Simulation summary

Formula; Space group; Case; experimental value; Functional; Remark; ΔH_f [eV atom⁻¹]
Se2Te4V3; P3m1, #156; FM spin arrangement; -; r2SCAN meta-GGA; doubtful: it includes the strain energy of another functional's geometry; -0.52
C6H10BrNO2; P-1; -; -; r²SCAN+D3(BJ); -; -0.38
GePbPt5; P4/mmm, #123; -; -; DFT-LDA; -; -0.24
Be3MgPo4; P-43m, #215; -; -; DFT (PBEsol); -; -0.09
Co3Ni; R-3m, #166; -; -; DFT (PBEsol); -; 0.01
HfLiNaO6Te; R3, #146; -; -; WC; doubtful: it includes the strain energy of another functional's geometry; -2.11
Ge2Hf2Ir; P4/mbm, #127; -; -; rSCAN; doubtful: it includes the strain energy of another functional's geometry; -0.80
Ag2CdGeS4; Pmn21; -; -; LAK; doubtful: it includes the strain energy of another functional's geometry; -0.54
D019 SnTi3; P63/mmc, #194; -; -; vdW-DF-cx; doubtful: it includes the strain energy of another functional's geometry; -0.33
BaLi2O4Si; I-42m, #121; -; -; HSE06 hybrid DFT; -; -2.73
CuH6IrLi2; P-3m1, #164; -; -; RPA@r²SCAN; -; -0.24
Ag6Pt; I4/mmm, #139; -; -; PET-OMat-S (machine-learned potential); -; 0.00
Cd2PbS4Sn; Pmmm, #47; -; -; DFT (PBEsol); -; -0.48
CaHHgP; P63mc, #186; -; -; r2SCAN meta-GGA; -; -0.53
GeSe3Sn2; C2/m, #12; atomic ordering with C2/m symmetry; -; r2SCAN meta-GGA; -; -0.31
Sc3InGa2N6; Amm2; -; -; DFT (PBEsol); -; -1.01
GaRhV6; Pm-3, #200; -; -; r2SCAN meta-GGA; -; -0.31
In5N2PAs2; Imm2; -; -; HSE06 hybrid DFT; doubtful: it includes the strain energy of another functional's geometry; -0.05
As4CaCo4La; P4/mmm, #123; -; -; SevenNet-0 (machine-learned potential); -; -0.70
AgAu3Sn; C2/c, #15; -; -; BEEF-vdW; -; -0.06
Bi3Cd4Cs; P4/mmm, #123; -; -; MACE-MPA-0 (machine-learned potential); -; -0.13
In2Te3; P3m1; -; In2Te3 (F-43m): formation enthalpy = -45.8 kcal/mol (298 K); BEEF-vdW; -; -0.11
In5N3As2; I4/mmm; -; -; PET-OMAD-S (machine-learned potential); -; 0.39
Ti5Ge2Si3; P2/m; -; -; MACE-MPA-0 (machine-learned potential); -; -0.48